Simulation summary

According to TM, NbRu2Al intermetallic (Fm-3m) has a mean density of states in a window of roughly ±0.4 eV centred on E_F of 0.105 states/eV per atom.
At the HSE12s level, a (11-20) slab of BaIrPdO6 (barium iridium palladium oxide) (P312) (slab thickness = 7.8 Å) shows a maximum local spin moment of 0.785 μ_B.